Computed values

When KNaZn2As2 [P-3m1] is calculated with MN15-L, the direction-averaged hole mass m$_h$ (harmonic mean) is 0.172 m0.
We ran DFT-PBEsol on AlSr$_3$PO$_3$ [P6$_3$/mmc] (remark: doubtful) and found that its direction-averaged hole mass m$_h$ (harmonic mean) is 1.032 m0.
We ran DFT-r2SCAN on GaAl$_7$Sr$_2$S$_{14}$ [P1] (remark: doubtful) and found that its direction-averaged hole mass m$_h$ (harmonic mean) is 1.081 m0.
When Mg2Bi2AsP [C2] is calculated with DFT-r2SCAN, the direction-averaged hole mass m$_h$ (harmonic mean) is 0.198 m0.
We ran TASK on ZnCd$_3$TeS$_3$ [Pmm2] (remark: doubtful) and found that its direction-averaged hole mass m$_h$ (harmonic mean) is 0.392 m0.
When CuAg2Al3S6 [C2] is calculated with DFT-r2SCAN, the direction-averaged hole mass m$_h$ (harmonic mean) is 0.767 m0, the frequency of the highest optical mode at Γ in the computed cell is 457.2 cm^-1 and the formation energy referenced to the P$\bar{4}$m2 phases of CuAlS$_2$ and AgAlS$_2$ is 16.69 meV per atom.
We ran HISS on AlHg$_2$CuSe$_4$ [I$\bar{4}$2m] and found that its direction-averaged hole mass m$_h$ (harmonic mean) is 0.253 m0.
When PbBaTe$_2$ [R$\bar{3}$m] is calculated with DFT-PBEsol, the direction-averaged hole mass m$_h$ (harmonic mean) is 0.346 m0, the G$_{VRH}$ is 19.65 GPa, the E$_{Hill}$ is 50.24 GPa, the C$_{11}$ is 61.95 GPa and the C$_{12}$ is 18.39 GPa.
We ran DFT-r2SCAN on GaAlCs$_2$F$_8$ [I4/mmm] and found that its direction-averaged hole mass m$_h$ (harmonic mean) is 2.287 m0 and its frequency of the highest optical mode at Γ in the computed cell is 689.7 cm^-1.
We ran DFT-r2SCAN on Sc$_2$EuO$_4$I [P4/mmm] (remark: doubtful) and found that its direction-averaged hole mass m$_h$ (harmonic mean) is 1.589 m0.
We ran DFT-HSE06 on CdAuCuSiTe$_4$ [I$\bar{4}$] and found that its direction-averaged hole mass m$_h$ (harmonic mean) is 0.187 m0 and its formation energy referenced to the I$\bar{4}$2m phases of Cu$_2$CdSiTe$_4$ and Au$_2$CdSiTe$_4$ is -0.893 meV per atom.
When NaLi5Br2I4 [Cmmm] is calculated with DFT-PBEsol (remark: doubtful), the direction-averaged hole mass m$_h$ (harmonic mean) is 0.873 m0.